Relaxed structures from a DFT study of Hg on Zn's site in ZnO (P63mc)

They can include metastable forms and reference structures, such as a clean host or a free molecule. Learned potentials proposed many of the starting structures, and made any amorphous part.

A periodic cell (HgO70Zn69), relaxed in HSE06:
140
Lattice="0 11.2562 -5.221 8.1234 -8.4421 -5.221 -8.1234 -8.4421 -5.221" pbc="T T T"
O -0.027 -9.342 -13.681
O 0.007 -3.753 -13.684
Zn -1.621 -4.685 -13.07
Zn -3.251 -1.866 -13.073
Zn 3.249 -1.877 -13.071
Zn -0.01 -7.48 -13.048
Zn 1.618 -4.697 -13.039
Zn -0.006 -1.887 -13.04
O 0.001 -13.131 -11.07
O -1.62 -10.322 -11.076
O 1.622 -10.316 -11.066
O -3.231 -7.515 -11.093
O 0.002 -7.501 -11.064
O 3.249 -7.509 -11.068
O -1.609 -4.697 -11.09
O 1.625 -4.697 -11.059
O -3.25 -1.852 -11.092
O -0.006 -1.881 -11.059
O 3.249 -1.877 -11.075
O -4.875 0.943 -11.073
O -1.622 0.94 -11.074
O 1.625 0.945 -11.056
O 4.872 0.945 -11.056
Zn -1.629 -12.194 -10.451
Zn -3.225 -3.733 -10.499
Zn 1.626 -0.941 -10.455
Zn 4.872 -0.941 -10.455
Zn 0.006 -15.006 -10.447
Zn 1.589 -12.172 -10.392
Zn -0.006 -9.375 -10.443
Zn -1.627 -6.564 -10.447
Zn 1.627 -6.57 -10.438
Zn 0.002 -3.756 -10.438
Zn 3.249 -3.749 -10.45
Zn -4.875 -0.934 -10.449
Zn -1.625 -0.934 -10.441
Zn -6.503 1.868 -10.444
Zn -3.247 1.868 -10.444
Zn -0.004 1.881 -10.45
Zn 3.249 1.88 -10.434
Zn 6.501 1.881 -10.45
O -1.616 -12.207 -8.469
O -3.232 -9.425 -8.469
O 0.003 -9.378 -8.458
O 3.249 -9.381 -8.455
O -4.875 -6.788 -8.542
O -1.625 -6.567 -8.458
O 1.628 -6.571 -8.453
O 4.87 -6.571 -8.453
O 0.039 -3.747 -8.458
O 3.249 -3.748 -8.463
O 6.458 -3.747 -8.458
O -6.687 -3.639 -8.539
O -3.064 -3.64 -8.538
O -4.875 -0.933 -8.459
O -1.599 -0.9 -8.46
O 1.628 -0.936 -8.47
O 4.869 -0.936 -8.47
O -6.5 1.876 -8.459
O -3.249 1.876 -8.459
O 0.002 1.888 -8.469
O 6.496 1.888 -8.469
O -1.633 4.689 -8.463
O 1.627 4.693 -8.456
O 4.871 4.693 -8.456
O 1.608 -12.183 -8.413
O 3.249 1.882 -8.449
O -4.875 4.671 -8.417
Zn 1.617 0.936 -7.854
Zn 4.881 0.936 -7.854
Zn 1.626 6.576 -7.853
Zn -4.875 -10.322 -7.84
Zn -1.609 -10.339 -7.837
Zn 1.625 -10.307 -7.817
Zn 4.873 -10.307 -7.817
Zn -3.218 -7.56 -7.835
Zn 0.002 -7.504 -7.834
Zn 3.249 -7.509 -7.828
Hg -4.876 -4.694 -7.831
Zn -1.571 -4.692 -7.831
Zn 1.643 -4.695 -7.832
Zn 4.855 -4.695 -7.832
Zn 0.005 -1.872 -7.843
Zn 3.249 -1.873 -7.844
Zn 6.492 -1.872 -7.843
Zn -6.527 -1.82 -7.829
Zn -3.223 -1.821 -7.829
Zn -4.875 0.945 -7.833
Zn -1.616 0.961 -7.827
Zn -3.244 3.745 -7.818
Zn -0.005 3.757 -7.849
Zn 3.249 3.756 -7.83
Zn -1.62 6.555 -7.819
O -6.498 -7.511 -5.851
O -3.251 -7.511 -5.85
O -0.006 -1.879 -5.855
O 3.249 -1.873 -5.858
O 1.605 0.927 -5.872
O -0.017 3.745 -5.869
O 1.624 6.59 -5.872
O -0.004 9.382 -5.853
O -0.003 -7.498 -5.849
O 3.249 -7.504 -5.843
O 6.501 -7.497 -5.849
O -1.626 -4.689 -5.849
O 1.627 -4.693 -5.847
O 4.871 -4.693 -5.847
O -3.247 -1.873 -5.845
O -1.627 0.941 -5.843
O -3.25 3.745 -5.838
O 3.249 3.754 -5.832
O -1.62 6.561 -5.838
O -4.874 -4.691 -5.604
Zn 3.249 1.844 -5.283
Zn 1.598 4.709 -5.279
Zn -4.875 -6.61 -5.175
Zn -1.632 -6.564 -5.226
Zn 1.624 -6.566 -5.222
Zn 4.874 -6.566 -5.222
Zn 0.003 -3.752 -5.23
Zn -3.214 -3.73 -5.172
Zn 3.249 -3.746 -5.233
Zn -4.875 -0.941 -5.219
Zn -1.619 -0.933 -5.222
Zn 1.621 -0.943 -5.232
Zn 4.876 -0.943 -5.232
Zn -3.253 1.872 -5.217
Zn 0.001 1.878 -5.226
Zn -1.628 4.686 -5.218
Zn -0.001 7.509 -5.22
O 3.249 -3.752 -3.252
O -0.009 -3.764 -3.248
O -3.234 -3.741 -3.192
O 1.606 -0.983 -3.249
O -1.628 -0.936 -3.237
O 0 1.875 -3.237
Zn -0.017 -1.897 -2.616
Zn -1.628 0.938 -2.613
Zn 1.593 0.883 -2.614
Zn -0.055 3.751 -2.61

A periodic cell (HgO70Zn69), relaxed in DD-r2SCAN (23.1% exact exchange):
140
Lattice="0 11.1744 -5.1763 8.0644 -8.3808 -5.1763 -8.0644 -8.3808 -5.1763" pbc="T T T"
O -0.028 -9.272 -13.562
O 0.008 -3.726 -13.566
Zn -1.609 -4.65 -12.96
Zn -3.228 -1.852 -12.963
Zn 3.225 -1.864 -12.962
Zn -0.011 -7.425 -12.936
Zn 1.606 -4.664 -12.927
Zn -0.006 -1.874 -12.928
O 0.002 -13.036 -10.974
O -1.608 -10.247 -10.981
O 1.61 -10.241 -10.97
O -3.207 -7.462 -10.999
O 3.225 -7.455 -10.972
O 0.002 -7.446 -10.967
O -1.597 -4.664 -10.994
O 1.613 -4.663 -10.962
O -0.006 -1.868 -10.962
O 3.225 -1.864 -10.98
O -3.226 -1.838 -10.997
O -4.839 0.936 -10.977
O -1.61 0.933 -10.979
O 1.614 0.938 -10.959
O 4.837 0.938 -10.959
Zn 0.007 -14.897 -10.359
Zn -1.617 -12.106 -10.364
Zn -0.007 -9.307 -10.355
Zn -1.616 -6.516 -10.358
Zn -3.201 -3.705 -10.412
Zn 3.225 -3.722 -10.362
Zn -4.839 -0.927 -10.36
Zn -1.613 -0.927 -10.352
Zn 1.614 -0.934 -10.368
Zn 4.837 -0.934 -10.368
Zn -6.456 1.853 -10.356
Zn -3.223 1.853 -10.356
Zn -0.004 1.868 -10.362
Zn 6.455 1.868 -10.361
Zn 1.576 -12.083 -10.301
Zn 1.616 -6.523 -10.349
Zn 0.002 -3.73 -10.348
Zn 3.225 1.866 -10.343
O -4.839 -6.745 -8.47
O -6.642 -3.61 -8.466
O -3.038 -3.61 -8.465
O -1.604 -12.12 -8.396
O -3.207 -9.36 -8.397
O 0.003 -9.31 -8.384
O 3.225 -9.313 -8.381
O -1.614 -6.519 -8.385
O 1.616 -6.524 -8.379
O 4.834 -6.524 -8.379
O 0.041 -3.721 -8.383
O 3.225 -3.721 -8.39
O 6.41 -3.72 -8.384
O -4.839 -0.927 -8.386
O -1.586 -0.892 -8.386
O 1.616 -0.93 -8.397
O 4.834 -0.93 -8.397
O -6.453 1.862 -8.386
O -3.226 1.862 -8.386
O 0.002 1.875 -8.396
O 3.225 1.868 -8.373
O 6.449 1.875 -8.396
O -1.622 4.655 -8.39
O 1.615 4.658 -8.381
O 4.835 4.658 -8.381
O 1.596 -12.094 -8.337
O -4.839 4.635 -8.342
Zn -1.596 -10.266 -7.771
Zn -4.839 -10.247 -7.774
Zn -3.194 -7.508 -7.769
Zn 3.225 -7.455 -7.76
Zn 0.002 -7.45 -7.768
Hg -4.841 -4.662 -7.76
Zn -1.558 -4.658 -7.765
Zn 1.632 -4.662 -7.766
Zn 4.818 -4.662 -7.766
Zn 0.005 -1.858 -7.777
Zn 3.225 -1.859 -7.779
Zn 6.445 -1.858 -7.777
Zn -6.48 -1.805 -7.762
Zn -3.199 -1.805 -7.762
Zn -4.839 0.938 -7.766
Zn 1.604 0.928 -7.789
Zn 4.846 0.928 -7.789
Zn -1.603 0.956 -7.76
Zn -3.219 3.717 -7.751
Zn -0.005 3.73 -7.784
Zn 3.225 3.728 -7.762
Zn -1.608 6.506 -7.751
Zn 1.614 6.529 -7.787
Zn 1.613 -10.231 -7.749
Zn 4.837 -10.231 -7.749
O -6.45 -7.457 -5.8
O -3.228 -7.457 -5.8
O -0.003 -7.443 -5.797
O 3.225 -7.45 -5.791
O 6.454 -7.443 -5.798
O -1.616 -4.655 -5.798
O 1.615 -4.659 -5.795
O 4.836 -4.659 -5.795
O -3.224 -1.86 -5.793
O -0.006 -1.866 -5.805
O 3.225 -1.859 -5.808
O -1.616 0.935 -5.791
O 1.593 0.919 -5.822
O -3.227 3.717 -5.786
O -0.017 3.717 -5.818
O 3.225 3.726 -5.778
O -1.607 6.513 -5.786
O 1.612 6.543 -5.821
O -0.004 9.314 -5.803
O -4.839 -4.657 -5.544
Zn -1.621 -6.517 -5.183
Zn 1.612 -6.519 -5.177
Zn 4.838 -6.519 -5.177
Zn 0.003 -3.725 -5.188
Zn 3.225 -3.718 -5.19
Zn -4.839 -0.935 -5.175
Zn -1.607 -0.926 -5.179
Zn 1.609 -0.937 -5.189
Zn 4.841 -0.937 -5.189
Zn 3.225 1.829 -5.241
Zn -3.23 1.858 -5.172
Zn 0.002 1.865 -5.182
Zn -1.616 4.651 -5.172
Zn 1.587 4.676 -5.236
Zn -0.001 7.454 -5.175
Zn -4.839 -6.565 -5.129
Zn -3.189 -3.702 -5.125
O -3.209 -3.713 -3.161
O -0.01 -3.739 -3.22
O 3.225 -3.724 -3.224
O 1.593 -0.979 -3.221
O -1.617 -0.929 -3.208
O 0.001 1.862 -3.209
Zn -0.018 -1.885 -2.594
Zn -1.616 0.931 -2.592
Zn 1.58 0.873 -2.593
Zn -0.056 3.723 -2.589
